Simulation summary

DFT-r2SCAN gives Al3Na5F14 in #128 an average Bader charge of Na of 0.91 e, an average Bader charge of Al of 2.64 e and an average Bader charge of F of -0.89 e. DFT-r2SCAN predicts that InCu2GdO4 in #164 has an average Bader charge of Gd of 2.11 e, an average Bader charge of Cu of 0.56 e, an average Bader charge of In of 1.94 e and an average Bader charge of O of -1.30 e. DFT-r2SCAN gives ZnPd3Ca2As4 in #115 an average Bader charge of Ca of 1.46 e, an average Bader charge of Pd of -0.49 e, an average Bader charge of Zn of 0.47 e and an average Bader charge of As of -0.48 e. DFT-r2SCAN predicts that Ca2ScRh5Ge2 in P4/mbm has an average Bader charge of Ca of 1.36 e, an average Bader charge of Sc of 1.58 e, an average Bader charge of Rh of -0.93 e and an average Bader charge of Ge of 0.18 e. DFT-r2SCAN gives Ag8Mg3Ba3 in #71 an average Bader charge of Ba of 1.22 e, an average Bader charge of Mg of 1.12 e and an average Bader charge of Ag of -0.88 e. DFT-r2SCAN gives Hf2FeSb in P21/m an average Bader charge of Hf of 1.37 e, an average Bader charge of Fe of -1.40 e and an average Bader charge of Sb of -1.33 e. r2SCAN+U predicts that calcium manganite (CaMnO3) in #63 has an average Bader charge of Ca of 1.57 e, an average Bader charge of Mn of 1.99 e and an average Bader charge of O of -1.19 e. r2SCAN+U+rVV10 predicts that Ti2IBr3 in Pmn21 has an average Bader charge of Ti of 1.44 e, an average Bader charge of I of -0.66 e and an average Bader charge of Br of -0.74 e. DFT-r2SCAN gives PtCa2Ge3 in #69 an average Bader charge of Ca of 1.44 e, an average Bader charge of Pt of -1.36 e and an average Bader charge of Ge of -0.51 e. DFT-r2SCAN gives Zr3LiK3S8 in #166 an average Bader charge of K of 0.82 e, an average Bader charge of Li of 0.90 e, an average Bader charge of Zr of 2.22 e and an average Bader charge of S of -1.25 e. r2SCAN+rVV10 predicts that PuPdCl6 in #12 has an average Bader charge of Pd of 0.76 e, an average Bader charge of Pu of 2.20 e and an average Bader charge of Cl of -0.49 e. r2SCAN+rVV10 gives Ge2Se3 in #166 an average Bader charge of Ge of 0.83 e and an average Bader charge of Se of -0.55 e. DFT-r2SCAN predicts that Ni3BaP3 in #223 has an average Bader charge of Ba of 1.36 e, an average Bader charge of Ni of 0.05 e and an average Bader charge of P of -0.50 e. r2SCAN+rVV10 predicts that VRb3S3 in #14 has an average Bader charge of Rb of 0.80 e, an average Bader charge of V of 1.44 e and an average Bader charge of S of -1.28 e. DFT-r2SCAN gives MnLa2N3 in #71 an average Bader charge of La of 1.83 e, an average Bader charge of Mn of 1.26 e and an average Bader charge of N of -1.64 e. DFT-r2SCAN predicts that BaSr3Ca9 in Cc has an average Bader charge of Ba of 0.55 e, an average Bader charge of Sr of 0.71 e and an average Bader charge of Ca of -0.30 e. r2SCAN+rVV10 predicts that AgBa8As5 in #82 has an average Bader charge of Ba of 1.25 e, an average Bader charge of Ag of -0.85 e and an average Bader charge of As of -1.84 e. DFT-r2SCAN gives Y7O6F9 in #5 an average Bader charge of Y of 2.30 e, an average Bader charge of O of -1.43 e and an average Bader charge of F of -0.84 e. DFT-r2SCAN predicts that Li6PS5At in #9 has an average Bader charge of Li of 0.89 e, an average Bader charge of P of 1.59 e, an average Bader charge of S of -1.21 e and an average Bader charge of At of -0.86 e. DFT-r2SCAN gives Zn2Pd8Nb in #12 an average Bader charge of Nb of 1.55 e, an average Bader charge of Pd of -0.32 e and an average Bader charge of Zn of 0.51 e. r2SCAN+rVV10 gives PuCdBa2S5 in #36 an average Bader charge of Ba of 1.49 e, an average Bader charge of Cd of 0.86 e, an average Bader charge of Pu of 1.95 e and an average Bader charge of S of -1.16 e. DFT-r2SCAN gives BeCu4Hf in #160 an average Bader charge of Hf of 1.64 e, an average Bader charge of Cu of -0.72 e and an average Bader charge of Be of 1.26 e. DFT-r2SCAN gives NbNi4Al in C2/m an average Bader charge of Nb of 1.15 e, an average Bader charge of Ni of -0.74 e and an average Bader charge of Al of 1.83 e. DFT-r2SCAN gives HfSnSb in P4/nmm an average Bader charge of Hf of 1.45 e, an average Bader charge of Sn of -0.51 e and an average Bader charge of Sb of -0.94 e.